First-principles data

| Formula | Space group | System | Method | Result | measured |
|---|---|---|---|---|---|
| sarcopside-type tribasic magnesium phosphate | - | - | HSE06 | formation energy -2.74 eV/atom | formation enthalpy -3780.7 kJ/mol (farringtonite, 298 K) |
| AlCu2Sr2 | Immm | - | r2SCAN | density 4.37 g/cm³; energy above competing phases 60 meV/atom; cohesive energy 3.14 eV/atom; states at Fermi level 0.55 per eV per atom | - |
| PtTa4Zn2(11-21) surface | P6222 | - | r2SCAN | surface energy 2.53 J/m2 | - |
| ordered Cd0.5Zn0.5Sb | P212121 | - | r2SCAN+rVV10 | volume 26.4 Å³/atom | - |
| LiBe2AlTe4 | Pc | - | r2SCAN | shear modulus 25 GPa; Young's modulus 64 GPa | - |
| CuAg5 | P4/nmm | - | r2SCAN | bulk modulus 109 GPa | - |
| AgLaO2 | R-3m | - | r2SCAN | bulk modulus 99 GPa | - |
| calcite-type strontium carbonate | - | element: O, temperature: 1200, vacancies: 2 | PET-MAD corrected by r2SCAN+U, by classical dynamics | log10 of O's tracer diffusion coefficient (or its upper limit) at 1200 K with 2% of its sites empty, in dynamics under a potential corrected by DFT -6.41 cm²/s; activation energy of O's diffusion with 2% of its sites empty, in dynamics under a potential corrected by DFT 0.19 eV | - |
| Ce2Co3Ga | P63/mmc | - | r2SCAN | volume 15.8 Å³/atom | - |
| AgCuGaInSe4 | I-4 | - | r2SCAN+rVV10 | volume 24.3 Å³/atom | - |
| Cu3Mg2Pt(02-21) surface | R-3m | - | r2SCAN | surface energy 1.50 J/m2 | - |
| Co4NbP2 | P42/mnm | - | r2SCAN | bulk modulus 224 GPa | - |
| Bi11CaCu12GdS36Sr11 | Pm | - | r2SCAN | volume 22.6 Å³/atom | - |
| CsNb3O8 | P21/m | - | HSE06 | calculated least direct gap 4.20 eV; calculated band gap with spin-orbit coupling 3.96 eV; density 4.52 g/cm³; energy above competing phases 22 meV/atom | - |
| LaAlN2 | P21/c | - | r2SCAN | net magnetic moment 0.00 μB/atom | - |
| As2NaSn2 | R-3m | - | r2SCAN | net magnetic moment 0.00 μB/atom | - |